Relaxed structures from a DFT study of interstitial O near the interface of amorphous Al2O3 on amorphous In3GaZn2O8

They can include metastable forms and reference structures, such as a clean host or a free molecule. Learned potentials proposed many of the starting structures, and made any amorphous part.

A periodic cell (Al104Ga20In60O317Zn40, charge +2), relaxed in HSE06:
541
Lattice="11 11 0 -11 11 0 0 0 26.1985" pbc="T T T"
O 7.547 9.45 0.232
O 0.337 10.054 0.214
O 0.332 21.051 0.196
O -3.461 9.479 0.256
In -2.766 3.535 0.382
In -2.735 14.529 0.384
In 2.581 3.754 0.648
O -5.482 7.183 0.576
O 5.545 7.157 0.609
In 2.581 14.746 0.64
Zn -4.069 11.246 0.798
Zn 6.964 11.211 0.818
Zn -7.386 11.349 0.772
Zn 3.609 11.321 0.779
O -1.753 5.176 1.006
Ga -5.267 5.305 1.024
O -1.758 16.178 1.022
In 3.481 7.456 1.098
O 1.331 7.704 1.149
In -1.61 9.108 1.07
O 5.996 14.194 1.119
Ga -5.258 16.277 1.05
In 3.467 18.467 1.098
O 1.322 18.711 1.141
In -1.607 20.087 1.058
O -5.006 14.211 1.151
O 3.868 5.216 1.42
In 0.101 6.014 1.414
O 3.864 16.223 1.4
In 0.103 17.014 1.403
Zn 0.051 2.439 1.602
Zn 0.067 13.436 1.606
O -1.819 2.269 1.69
O -7.732 9.678 1.737
O -1.801 13.264 1.704
O 3.274 9.658 1.753
Zn -9.669 9.722 1.939
O -7.702 13.05 1.916
O 3.299 13.033 1.907
Zn 1.338 9.699 1.956
O 1.047 3.982 2.282
O 1.054 14.996 2.268
O -1.55 7.508 2.396
O 5.852 11.126 2.424
O -5.152 11.154 2.424
O -1.543 18.495 2.389
O 8.835 10.518 2.533
O -10.143 11.803 2.547
O -2.145 10.515 2.572
O 0.864 11.808 2.554
O -4.479 5.677 2.726
Zn -2.544 5.754 2.685
In 5.359 13.127 2.743
Zn -2.538 16.74 2.715
In -5.656 13.151 2.779
O -4.474 16.658 2.759
O -7.061 7.262 3.153
O 3.912 7.251 3.161
Zn 4.095 5.176 3.42
Zn 4.107 16.159 3.399
Zn -2.145 2.741 3.509
Ga -0.667 11.112 3.471
Ga 10.302 11.111 3.456
Ga 2.345 12.546 3.463
Ga -8.674 12.553 3.457
Zn -2.123 13.726 3.526
O 0.548 6.506 3.613
In 4.237 9.429 3.597
In -6.743 9.467 3.562
O 0.241 9.456 3.632
O 0.564 17.519 3.612
O 0.221 20.458 3.605
O -3.842 12.993 3.939
O 7.157 12.971 3.936
O -1.581 4.521 3.997
O -1.563 15.506 4.023
Ga -0.814 7.747 4.1
In -3.747 10.721 4.116
In 7.228 10.701 4.13
Ga -0.812 18.749 4.094
O 6.115 8.929 4.205
O -4.872 8.959 4.176
O -6.298 14.515 4.209
O 4.702 14.486 4.15
In 0.622 4.441 4.319
Zn 2.293 7.098 4.282
O 3.474 11.323 4.289
O -7.498 11.361 4.274
In 0.636 15.453 4.303
Zn 2.319 18.105 4.269
In -4.613 6.928 4.534
O -0.961 1.509 4.572
In 6.404 6.897 4.568
O -0.981 12.476 4.609
O 2.634 5.271 4.843
O 2.664 16.274 4.825
O 1.761 2.587 4.878
O 1.746 13.581 4.871
O -2.495 7.159 4.98
O -2.481 18.151 4.978
O -8.079 8.72 5.193
O 2.917 8.678 5.237
Zn 1.158 20.508 5.342
Zn 1.17 9.492 5.386
O -4.211 5.019 5.639
O -2.241 10.192 5.611
O 8.789 10.203 5.553
In -4.689 13.902 5.612
In 6.262 13.894 5.579
O -4.147 16 5.683
O -0.194 8.116 5.883
O -4.686 11.529 5.943
O -0.201 19.14 5.879
In -2.098 5.045 6
Zn -6.712 11.534 6.02
Zn 4.283 11.505 6.034
O 6.3 11.512 5.962
In -2.051 15.999 6.048
In 3.137 3.865 6.181
In 3.069 14.87 6.202
O 0.042 4.863 6.296
O 5.161 6.926 6.272
O -5.819 7.021 6.268
O 0.097 15.873 6.287
In 9.102 12.103 6.403
Zn 1.138 1.599 6.494
In -1.892 12.068 6.468
Zn 1.136 12.568 6.492
O -6.471 13.391 6.636
O 4.477 13.394 6.596
O -2.917 3.008 6.699
In -2.157 8.441 6.811
O -9.79 10.675 6.828
O -2.915 13.956 6.791
In -2.172 19.431 6.785
O 1.171 10.646 6.883
Zn 0.339 6.589 7.043
Zn 0.332 17.607 7.045
In 3.863 8.222 7.118
In -7.162 8.292 7.075
Zn -5.215 5.488 7.252
Zn -5.132 16.472 7.324
O -0.428 1.966 7.499
O -0.427 12.998 7.47
O -1.724 6.472 7.599
O -6.673 10.319 7.608
O 4.289 10.256 7.58
O -1.686 17.448 7.619
O 2.113 2.84 7.729
O 2.078 13.814 7.732
O 1.744 18.815 7.811
O 1.753 7.748 7.879
In -4.572 10.83 7.921
O -3.853 8.848 7.985
O 7.165 8.774 7.966
In 6.38 10.762 7.965
O 4.121 15.716 8.039
O 4.171 4.701 8.084
Ga 0.916 9.466 8.236
Ga 0.874 20.509 8.172
O 8.26 11.647 8.29
O -2.667 11.579 8.414
In -6.998 13.545 8.701
In 3.937 13.512 8.684
O -0.843 9.15 8.787
In 7.686 13.83 8.764
O -0.874 20.256 8.773
O -4.247 4.866 8.898
O 5.893 12.737 8.913
In -3.232 13.799 8.901
O -4.173 15.823 8.939
In 0.36 3.058 9.024
O -5.061 12.667 8.987
In 0.318 13.983 9.063
Zn -2.441 5.673 9.188
O -6.692 8.04 9.171
O 4.382 7.983 9.216
Zn -2.347 16.617 9.24
O -1.595 3.934 9.611
Zn 2.184 7.498 9.839
In -4.543 8.134 9.777
O -9.223 9.701 9.787
In 3.94 10.049 9.838
In -7.098 10.108 9.806
O -1.544 14.871 9.752
Zn 2.176 18.578 9.753
In 6.538 8.155 9.863
O 1.801 9.608 9.863
O 3.274 11.994 9.915
In 4.757 5.244 10.032
In 9.247 11.216 9.996
O -7.744 12.072 9.97
In 4.761 16.208 9.98
O 6.045 10.179 10.172
In -1.721 11.106 10.174
O -0.145 1.403 10.313
Ga -0.919 8.068 10.334
O -0.101 12.304 10.332
O 1.753 14.802 10.311
O 1.751 3.784 10.387
O -2.595 7.241 10.384
O -2.555 18.225 10.404
Ga -0.972 19.196 10.354
O -5.076 10.04 10.493
O 0.395 18.005 10.473
O 0.417 6.873 10.63
Zn -9.515 11.502 10.607
Zn 1.561 11.46 10.67
O -6.421 14.282 10.727
O 4.517 14.283 10.71
O 7.934 12.812 10.795
O -3.023 12.713 10.912
Zn 5.893 12.654 10.893
O 3.067 17.297 10.943
Zn -5.053 12.676 10.984
O 3.142 6.324 11.064
O -5.105 6.566 11.112
O 5.96 6.497 11.151
O 9.557 9.724 11.42
O -1.181 9.541 11.5
In -1.895 3.229 11.647
Ga -8.058 13.823 11.55
Ga 2.884 13.949 11.594
In 1.188 16.337 11.618
In 1.347 5.311 11.839
O -7.504 9.339 12.022
O 3.729 9.533 12.019
In -1.734 13.918 11.992
Zn -3.21 17.363 12.124
Zn -3.277 6.519 12.15
In -6.73 7.354 12.224
In 4.452 7.483 12.303
O -8.886 12.323 12.291
O 2.134 12.42 12.297
O -0.184 3.75 12.492
O -3.088 4.666 12.621
Zn -5.583 10.177 12.579
O 0.06 14.647 12.553
O 6.23 8.511 12.749
Zn 5.558 10.303 12.742
O -5.686 12.075 12.678
O 5.433 12.19 12.682
O -3.002 15.512 12.686
O 2.824 15.321 12.829
O 2.785 4.093 12.877
O -5.272 8.364 13.189
Ga 10.086 10.122 13.159
Ga -1.099 9.046 13.293
O -0.979 12.287 13.336
O 0.136 16.97 13.303
O 0.33 19.753 13.317
O -0.817 0.956 13.365
O -2.454 7.769 13.408
O -2.306 18.468 13.481
Ga 0.833 12.567 13.566
Ga 0.964 1.484 13.653
O 0.594 8.435 13.73
In -8.691 9.399 13.669
In 2.453 9.49 13.659
O 0.719 5.699 13.888
Al -0.607 18.366 13.903
O 3.352 7.525 13.993
Al -0.1 4.201 14.172
Ga -5.091 12.778 14.247
Ga 6.031 12.942 14.213
O -5.437 14.674 14.183
Al -3.709 15.102 14.234
Al 0.192 15.404 14.197
O 3.09 18.23 14.197
Al -3.463 4.223 14.3
O 5.716 14.795 14.275
Zn 3.797 4.378 14.398
O 7.841 13.403 14.384
Zn 3.826 15.173 14.386
O -3.312 13.37 14.467
In 7.22 8.532 14.574
O -9.574 10.973 14.634
O 1.397 11.046 14.566
In -3.865 8.636 14.673
O 6.446 10.479 14.672
O -4.579 10.599 14.732
O 0.861 2.87 14.809
O 1.083 13.949 14.774
Al 0.721 7.094 14.887
O -1.596 9.918 14.864
O 9.343 9.947 14.867
O -1.6 4.497 15.04
O 1.896 17.881 15.02
In -1.871 12.047 15.231
O 1.713 16.532 15.192
O -1.208 15.451 15.322
O -3.742 5.689 15.396
In 9.163 12.104 15.35
O -3.685 16.5 15.394
O -7.958 9.275 15.677
O 3.062 9.366 15.719
O -0.856 18.27 15.688
O -0.824 7.245 15.81
Al 3.631 7.606 15.825
O 4.056 5.739 15.885
O 5.67 7.629 15.909
Al -2.05 5.962 15.986
Al -7.146 7.71 16.015
O -5.329 7.693 16.025
O -5.76 12.535 16.015
O 5.402 12.523 15.956
Al -1.993 16.882 15.998
O 1.898 6.827 16.141
O 3.27 14.425 16.202
O 4.013 16.885 16.153
O 2.993 3.513 16.302
Al -1.206 8.95 16.328
Al -9.121 10.498 16.33
Al 1.842 10.53 16.265
Al 6.225 10.995 16.321
Al -1.217 19.941 16.303
Al 5.772 5.824 16.404
Al -4.814 11.076 16.41
Al -5.22 5.84 16.478
Al 1.146 13.513 16.481
Al 1.231 2.642 16.59
O 8.095 8.47 16.636
Al 2.369 5.188 16.708
O -2.894 8.469 16.666
O -0.605 13.003 16.666
Al 2.525 15.928 16.741
O -0.604 2.06 16.767
O 0.315 9.709 16.936
O -3.126 11.379 16.861
O 7.876 11.378 16.864
O -8.931 12.134 16.907
O 2.075 12.132 16.938
O 0.307 20.692 16.936
O 0.625 4.326 17.045
Al 4.704 13.781 16.992
Al -6.468 13.858 16.993
O 0.809 15.146 17.165
O -5.277 15.165 17.247
Al -1.179 14.599 17.291
O 5.794 15.17 17.265
O -5.508 9.811 17.432
O 5.513 9.796 17.384
Al -1.197 3.598 17.454
Al 6.553 8.234 17.484
O -2.104 5.164 17.561
Al -4.401 8.275 17.565
O -2.071 16.188 17.619
O 3.834 7.732 17.834
O -2.931 13.895 17.775
O -7.254 7.802 17.882
O 8.065 13.877 17.871
O -4.37 6.42 18.023
O -4.368 17.387 17.953
Al -3.72 15.447 18.11
Al -3.699 4.45 18.169
O -8.399 10.248 18.19
O 2.607 10.25 18.238
Al 4.095 9.38 18.339
Al -6.903 9.423 18.432
Al 7.927 12.226 18.409
Al -3.056 12.264 18.382
O 2.545 16.334 18.441
O 2.532 5.313 18.452
O -6.817 13.047 18.496
O 4.254 13.004 18.479
Al 0.846 9.624 18.685
Al -8.465 12.137 18.746
Al 0.823 20.625 18.691
O 1.422 2.595 18.782
Al 2.572 12.123 18.762
Al 2.708 6.968 18.962
O 1.487 13.535 18.971
Al 2.695 17.954 19.026
Al 1.104 4.393 19.122
O -0.778 14.481 19.142
Al 1.107 15.333 19.091
O 1.315 18.997 19.145
O -0.789 3.51 19.231
O 1.327 8.002 19.17
O 6.817 8.523 19.243
O -4.535 11.632 19.161
O 6.477 11.587 19.185
O -4.175 8.554 19.304
O -0.85 9.099 19.271
O -0.84 20.105 19.292
O -1.663 11.91 19.404
O 9.345 11.892 19.408
O 0.062 16.754 19.432
O 0.031 5.772 19.465
Al -0.108 1.862 19.556
O -10.183 11.228 19.55
O 0.773 11.188 19.597
Al -0.1 12.86 19.587
Al -3.785 17.797 19.694
Al -3.787 6.817 19.756
O -3.491 4.758 19.912
Al -0.337 7.458 19.93
O -3.51 15.743 19.864
Al -1.555 16.031 19.901
Al -0.346 18.431 19.912
Al -1.561 5.064 20.003
Al 5.088 12.529 20.006
Al -5.929 12.559 19.992
O -2.071 17.806 20.017
O -2.077 6.827 20.071
O 4.528 9.355 20.133
O -6.471 9.368 20.178
Al -4.619 10.021 20.335
Al 6.372 9.974 20.298
Al -1.506 10.368 20.276
Al 9.473 10.354 20.287
O -7.65 11.867 20.414
O 3.372 11.869 20.427
O 3.43 6.785 20.55
O 3.441 17.79 20.594
O 1.834 4.326 20.908
O -5.073 6.398 20.916
O 5.927 6.398 20.867
O 1.832 15.346 20.932
O -5.093 13.85 20.978
O 5.918 13.835 20.99
O -3.021 10.243 21.083
O 7.964 10.202 21.073
O 0.46 1.917 21.276
Al 4.824 7.769 21.297
O 0.413 12.892 21.333
Al -4.866 15.648 21.32
Al -6.16 7.775 21.365
O -5.431 11.387 21.396
O 5.576 11.36 21.404
Al 6.124 15.636 21.36
O -8.945 9.828 21.54
Al -7.223 10.476 21.518
Al 3.792 10.465 21.5
Al -10.047 11.206 21.488
Al 0.942 11.182 21.488
O 0.148 7.436 21.639
O 2.073 9.825 21.569
O -1.161 15.64 21.599
O 0.153 18.433 21.616
O -1.163 4.648 21.666
Al 2.939 5.512 21.656
Al 2.939 16.508 21.695
O -0.593 10.387 21.759
O 10.407 10.427 21.75
O -4.824 8.821 21.984
O 6.158 8.793 21.959
Al 1.365 3.118 22.106
Al 1.363 14.103 22.093
O 4.354 4.588 22.212
O 4.352 15.564 22.237
Al -4.49 12.705 22.315
Al 6.509 12.67 22.324
Al 1.688 8.162 22.406
Al 1.68 19.171 22.402
Al 0.105 16.756 22.503
Al 0.102 5.774 22.554
O -7.389 8.335 22.592
O 3.619 8.276 22.58
Al -3.439 9.61 22.675
Al 7.534 9.578 22.662
O -2.834 13.312 22.695
O 8.161 13.295 22.705
O 1.881 6.313 22.815
O -3.825 15.863 22.825
O 1.878 17.334 22.829
O -3.828 4.857 22.853
Al -2.194 4.1 22.997
O -8.247 13.436 23.017
O 2.738 13.398 23.018
Al -2.174 15.124 22.964
O 0.631 4.063 23.348
O -7.033 10.945 23.303
O 3.97 10.909 23.304
O 0.634 15.065 23.33
O -9.984 11.435 23.432
Al -0.581 20.996 23.439
O -2.035 8.917 23.495
Al -0.557 10.005 23.457
O 0.999 11.389 23.458
Al -6.863 14.415 23.52
Al 4.127 14.368 23.522
O -2.045 19.897 23.469
O -3.978 11.11 23.571
O 7.018 11.081 23.57
O -5.427 13.394 23.693
O 5.57 13.361 23.698
O -1.213 16.885 23.731
O -1.198 5.9 23.788
O 0.724 8.793 23.875
Al 2.632 11.838 23.889
Al -8.36 11.886 23.893
O 0.719 19.817 23.86
O -6.001 6.497 24.005
O 4.982 6.433 24.081
Al -4.475 5.793 24.232
Al -6.883 7.945 24.221
Al 4.117 7.898 24.212
Al -4.474 16.754 24.229
Al -5.597 10.838 24.347
Al -2.456 12.529 24.263
Al 8.54 12.511 24.271
Al -1.777 7.392 24.431
Al 5.4 10.793 24.35
Al -1.781 18.369 24.404
O -1.668 3.36 24.61
O -1.182 11.332 24.582
O 9.822 11.321 24.564
O -1.657 14.368 24.597
O -3.476 7.143 24.841
O -5.645 9.136 24.82
O 5.364 9.087 24.806
O -3.472 18.102 24.836
Al 0.062 3.837 24.975
Al 0.074 14.831 24.958
O -7.002 14.395 25.302
O 3.999 14.37 25.3
O 2.788 19.05 25.348
Al 0.521 0.593 25.356
O 2.796 8.039 25.353
Al 0.521 11.593 25.372
O -4.424 4.661 25.586
Al 0.995 8.396 25.633
O -8.666 11.609 25.562
O 2.338 11.597 25.565
O 7.447 12.785 25.649
Al 5.666 13.544 25.593
Al -5.316 13.608 25.593
O -4.426 15.603 25.574
Al 0.989 19.4 25.618
O -3.547 12.805 25.651
O 0.442 2.313 25.85
O -0.765 7.774 25.812
Al -4.487 8.235 25.815
Al 6.518 8.195 25.813
O 5.181 11.738 25.838
O -5.819 11.784 25.834
O -0.763 18.757 25.782
O 0.457 13.318 25.852
O 1.012 4.926 25.983
O 1.013 15.928 25.97
